[PBEsol] InAl4Sb5 [Imm2], -1.5% biaxial strain in the (001) plane: lowest zone-center optical phonon frequency (negative if imaginary) = 38.66 cm⁻¹
[PBEsol] CN4Ta2W3 [P3m1, trigonal]: heat of formation = -0.72 eV atom⁻¹
[r2SCAN+rVV10] AlBCr2 [P63/mmc, hexagonal]: average DOS within approximately ±0.2 eV of the Fermi level = 0.792 states/eV per atom
[r2SCAN] AgF6GaSn [P3, trigonal], -3% (0001) biaxial strain (remark: doubtful: two programs disagree under PBEsol): mean NN distance = 2.008 Å, shortest Ag nearest-neighbour distance = 2.507 Å, maximum first-shell bond length around silver = 2.516 Å, lattice strain Δd/d0 of the (0001) planes = 3.004 %